Calculated properties

formula; space group; observed; method; remark; result
Ca5MgWO6F6; P1; -; r2SCAN meta-GGA; -; bulk modulus 95 GPa
Rb2K4Mg3Si3Te6Se6; C2; -; r2SCAN+rVV10; -; net magnetic moment 0.0 μB per atom
LaAl3Te6(110); P4/ncc, no. 130; -; r2SCAN+rVV10; -; surface energy 0.4 J/m²
Ca5LaCu16Al7; P4/mmm, no. 123; -; r2SCAN meta-GGA; the magnetic order is undecided; net magnetic moment 0.0 μB per atom
PbO2; P-1, no. 2; -; r2SCAN meta-GGA; -; "mean surface energy of the equilibrium shape 0.45 J/m²; share of the equilibrium shape on its main form of face 54 %; flatness of the equilibrium shape 2.18; elongation of the equilibrium shape 1.6; sphericity of the equilibrium shape 0.75; formation energy of a 5 nm particle -0.822 eV per atom"
Sr2HfSiO6; Fm-3m, no. 225; -; DD-RSH-CAM with spin-orbit coupling; -; calculated excess of the least direct gap over the band gap by DD-RSH-CAM 0.00 eV
BaCa7Mn15BeP16; P3m1, no. 156; -; r2SCAN meta-GGA; -; "largest atomic moment 3.92 μB; magnetisation 0.00 T; lead of parallel spins over the best other order -382 meV per magnetic atom"
NaHf4N5; R-3m, no. 166; -; r2SCAN+rVV10; -; net magnetic moment 0.0 μB per atom
GaF3; Cmcm, no. 63; GaF3 (R-3c): formation enthalpy -1163 kJ/mol (298 K); r2SCAN meta-GGA; -; formation energy -2.9 eV per atom
CsNaO; R-3m, no. 166; -; r2SCAN+rVV10; -; net magnetic moment 0.0 μB per atom
BaSb2Te4(023); Cmcm, no. 63; -; r2SCAN+rVV10; -; surface energy 0.3 J/m²
KCa14B5N15; P4/m, no. 83; -; r2SCAN meta-GGA; the magnetic order is undecided; net magnetic moment 0.0 μB per atom